Calculated properties

## polar orthorhombic (Pca21) Hf$_{0.5}$Zr$_{0.5}$O$_{2}$ with Sc on 6.25% of the cation sites and compensating vacancies on 1.56% of the O sites, (111) epitaxial film, biaxial strain of +3%, alloy modelled by one Hf$_{15}$Zr$_{15}$Sc$_{2}$O$_{63}$ SQS, spatially uniform switching by oxygen transit through the metal planes, via Pbcm
LDA results
remark: the same calculation in r2SCAN+rVV10 missed its lab check; real films switch at far lower fields
intrinsic coercive field from the path's steepest slope (forward): 18.6 MV/cm
intrinsic coercive field from the path's steepest slope (backward): 19.5 MV/cm

## CH$_{3}$CCCCH$_{2}$* → CH$_{2}$CCCCH$_{2}$* + H* step on ruthenium/silicon-terminated CsCl-type RuSi(110)
optB88-vdW//rev-vdW-DF2 results
remark: the same calculation in rev-vdW-DF2 missed its lab check
activation barrier from the adsorbed reactant: 0.89 eV

## reaction OH* → H* + O* on Mo/Si-terminated tetragonal MoSi2(110)
RPBE//rev-vdW-DF2 results
remark: not checked against measurements
reaction energy (each species adsorbed separately): -0.28 eV

## first intermediate in the aqueous cleavage of the Si-O bond of Si(OH)3-OSi(OH)3 (a cluster model of SiO2) by water, 2 further explicit waters, in pure water, associative path; at this point: adduct
ωB97M-V/SMD//B3LYP-D4 results
Si-O Wiberg bond order (bond to the leaving group): 0.67
intrinsic atomic orbital charge on the central Si: 1.89 e
intrinsic atomic orbital charge on the leaving O: -1.03 e

## Cl-covered Ge(110), reaction P(SiH3)3(g) + Cl* → P(SiH3)2* + SiH3Cl(g) (exchange with a surface group; the two bonds swap partners) at a surface Ge atom, 1.36 nm² cell
rev-vdW-DF2//r²SCAN+rVV10 results
remark: not checked against measurements; includes the strain of a crowded layer
activation barrier (from the adsorbed state): 2.11 eV
transition-state energy (relative to the separated reactants): 1.64 eV
reverse barrier (from the adsorbed products): 0.17 eV

## the gas-phase reaction MnI3 → MnI2 + I
PBE0-D3(BJ) results
bond dissociation enthalpy at 298 K: 91.1 kJ/mol
reaction entropy at 298 K and 1 bar: 102 J/(mol K)

## a-Al$_{2}$O$_{3}$ with OH coverage of 7.2 nm⁻², surface O atom (bonded to H and Al, and to Si of the adsorbate; 0.5 Å below the adsorbate-free surface's top heavy atom) beside intact adsorbed SiBr4, at a coverage of 0.90/nm²
r²SCAN on r²SCAN+rVV10 geometries results
remark: one small patch, and a learned potential made the glass; the surface is metastable, as it has a lower form; at best metastable, as a reacted form is lower
Bader charge of O (ground state): -1.53 e
Bader charge of O (with the core hole, counting its charge): -0.95 e

## SiI$_{4}$ on a (2×2)-O overlayer at hcp hollows on Ru(0001), θ_O = 1/4 ML, undissociated, 0.99 molecules/nm²
vdW-DF2 results
remark: not checked against measurements; at best metastable, as a reacted form is lower in r2SCAN+rVV10
adsorption energy (negative if bound): -2.00 eV

## m-ZrO$_{2}$, Au at an interstitial site (Au$_{\mathrm{i}}$)
HSE06 results
remark: a further charge may be stable; a lower state may be missing; the carriers may be the host's own; this method missed its lab check
highest stable charge: 3 e

## amorphous In-Ga-Zn oxide (In:Ga:Zn = 2:2:1), In atom (bonded to 5 O; to 6 O without the defect; 3.43 Å from the defect) at interstitial H (charge -1; as H on metal; nearest metals In at 1.9 Å, In at 2.0 Å, In at 2.8 Å, In at 3.1 Å and In at 3.4 Å)
LAK on r²SCAN geometries results
remark: such values missed their lab check, which had only other elements; a learned potential made the glass; usually not the lowest form at this charge; the sign means little, as η is near 1
quadrupole coupling C_Q of ¹¹⁵In: -251 MHz

## HfO2 (Pca21), Cd on Hf's site
DD-RSH-CAM results
distance from the Cd atom to its nearest neighbour, O (charge 0): 2.12 Å
displacement of the Cd atom from the lattice site (charge 0): 0.10 Å
distance from the Cd atom to its nearest neighbour, O (charge -2): 2.14 Å
displacement of the Cd atom from the lattice site (charge -2): 0.08 Å

## α-cristobalite SiO2(101) with 4.9 single silanols per nm², Si atom (in C4H12N2Si; bonded to 2 N, and to O of the surface) of the adsorbed product of the step O-SiH(NMe2)2* + H → O-Si(NMe2)2* + H2 (earlier: SiH(NMe2)3 binds at O-H and loses NMe2 as HNMe2), coverage 0.61 per nm²
r²SCAN ΔSCF on r²SCAN+rVV10 geometries results
remark: its lab check passed, but had no case like this; the product may have lower forms
core-level Si 2p3/2 binding energy (from the vacuum level of the adsorbate-free surface, calibrated to one measured line): 106.93 eV
core-level Si 2p3/2 binding-energy shift (relative to the substrate's own line): -1.72 eV
initial-state part of the Si 2p3/2 shift (relative to the substrate's own line): -1.04 eV
final-state (screening) part of the Si 2p3/2 shift (relative to the substrate's own line): -0.68 eV